Crystal & Symmetry & System & Functional & Remark & Result \\
\hline
La8RuIrPt2 & P2/m & neutral Ru-on-Pt antisite, 24-atom cell & HSE & - & density of states N(E) averaged over approximately EF ± 0.4 eV 0.731 states/eV per atom \\
Y2Cu6Al & P-3m1, No. 164 & (11-20) facet, slab thickness = 10.7 Å & SOGGA & - & E_vac − EF 4.2 eV \\
Au2AgAl & P4/mmm, No. 123 & - & GGA-PBEsol & - & incompressibility 141 GPa \\
NbV5 & P-3m1, No. 164 & - & PET-OMat-S (machine-learned potential) & - & elastic constant C44 31.69 GPa; Voigt-Reuss-Hill Poisson ratio ν_VRH 0.458; isotropic aggregate VP 5.187 km/s; isotropic aggregate VS 1.451 km/s; ΘD (elastic) 203.0 K \\
ordered In0.8Ga0.2P0.6As0.4 & Imm2, No. 44 & - & r²SCAN-L & doubtful: it includes the strain energy of another functional's geometry & enthalpy of formation -0.4 eV atom⁻¹ \\
dirubidium tetrachlorochromate & I4/mmm, No. 139 & (100) facet, slab thickness = 7.4 Å & r²SCAN+rVV10 & - & magnetic moment per atom 0.6 μB per atom \\
AgCu2 & C2/m, No. 12 & - & r²SCAN+SOC & - & density of states N(E) averaged over approximately EF ± 0.4 eV 0.294 states/eV per atom \\
MgCu2 & P63/mmc & (10-10) surface, 8.5 Å film & HISS & - & density of states N(E) averaged over approximately EF ± 0.2 eV 0.294 states/eV per atom \\
AgCu3 & Imma, No. 74 & - & optPBE-vdW & doubtful: it includes the strain energy of another functional's geometry & enthalpy of formation 0.1 eV atom⁻¹ \\
Nb3In & Pm-3n & Hf substituting for In, 1 in 8 & GGA-PBEsol & - & density of states N(E) averaged over approximately EF ± 0.4 eV 1.183 states/eV per atom \\
SrH2S2 & P-3m1 & - & HSE06+D3 & - & cell volume per atom 22 A^3/atom \\
Zr3IrRhNiAl3 & P3, No. 143 & - & r²SCAN & - & cell length a 7.052 Å; c 3.506 Å \\
Sn2GeS3Se3 & P3m1, No. 156 & neutral native Sn interstitial, 36-atom supercell, referenced to the pure elements & HSE06+D3(BJ) & doubtful: it includes the strain energy of another functional's geometry & defect formation enthalpy ΔHf -0.2 eV \\
germanium oxide & Pnma, No. 62 & (001) facet, slab thickness = 12.2 Å & r²SCAN & - & electron affinity (EA) 6.4 eV \\
LaRhP & P63/mmc, No. 194 & - & r²SCAN & - & cell length a 4.114 Å; c 8.446 Å; D_calc 7.319 g/cm^3; nearest-neighbor distance averaged over all atoms 2.643 Å; shortest interatomic distance 2.375 Å \\
PdNF & P-1 & neutral F vacancy, 36-atom cell & HSE & - & density of states N(E) averaged over approximately EF ± 0.4 eV 0.153 states/eV per atom \\
Nb2WMoS8 & Pm & Bi substituting for Nb (site 1 of 2), 1 in 4 & r²SCAN+D3(BJ) & - & density of states N(E) averaged over approximately EF ± 0.4 eV 0.346 states/eV per atom \\
Zn7S3Te2Se2 & Imm2, No. 44 & - & r²SCAN & - & Se–neighbour distance averaged over the 4 closest atoms 2.452 Å \\
TiNi4Cu & F-43m & Ag substituting for Cu, 1 in 4 & MN12-L & - & density of states N(E) averaged over approximately EF ± 0.4 eV 0.635 states/eV per atom \\
ScAuZnIn & F-43m, No. 216 & (110) facet, slab thickness = 11.7 Å & GGA-PBEsol & - & calculated electronic band gap 0.0 eV \\
CuHgSI & Pna21, No. 33 & (010) facet, slab thickness = 12.5 Å & HISS & - & E_vac − E_VBM 6.4 eV \\
CaBiSbO4 & Cm, No. 8 & - & r²SCAN & - & incompressibility 47 GPa \\
Ti2Te3 & R-3, No. 148 & - & WC & - & density of states N(E) averaged over approximately EF ± 0.4 eV 0.810 states/eV per atom \\
BaCaSn & Pnma, No. 62 & - & r²SCAN & - & cell volume per atom 38 A^3/atom \\
TiPt4 & Imma, No. 74 & (001) facet, slab thickness = 14.0 Å & HSE & - & density of states N(E) averaged over approximately EF ± 0.2 eV 0.521 states/eV per atom \\
Ag2CuVTe4 & P-42m, No. 111 & - & r²SCAN & - & calculated electronic band gap 0.6 eV \\
RbK2SbBr6 & R3, No. 146 & I substituting for Br (site 2 of 2), 1 out of 18 & GGA-PBEsol & - & calculated largest energy gap near the Fermi level 3.045 eV; calculated occupied-unoccupied gap 3.045 eV \\
ordered In0.4Ga0.6As0.2Sb0.8 & Imm2, No. 44 & (100) facet, slab thickness = 6.6 Å & GGA-PBEsol & doubtful & E_vac − EF 4.6 eV \\
ordered CdS0.5Se0.125Te0.375 & P1, No. 1 & neutral vacant S site (site 1 of 4), 32-atom supercell, referenced to the pure elements & r²SCAN & doubtful: it includes the strain energy of another functional's geometry & defect formation enthalpy ΔHf 2.9 eV \\
Sr2BN2F & Pnma, No. 62 & Al substituting for B, 25% Al substitution & DD-r²SCANH & - & calculated largest energy gap near the Fermi level 3.939 eV; calculated occupied-unoccupied gap 3.939 eV \\
LaRu2Sb2 & P4/nmm, No. 129 & - & r²SCAN+SOC & - & density of states N(E) averaged over approximately EF ± 0.4 eV 0.601 states/eV per atom \\
TaNbW2Se8 & P3m1 & Mo substituting for W (site 2 of 2), 1 in 8 & rVV10 & - & density of states N(E) averaged over approximately EF ± 0.4 eV 0.404 states/eV per atom \\